First-principles data

DFT (PBEsol) predicts that Zn₂SnPbPBi₂Sb in P1 (2 + 2 superlattice) has a mean distance from Pb to its 4 nearest neighbours of 2.887 Å.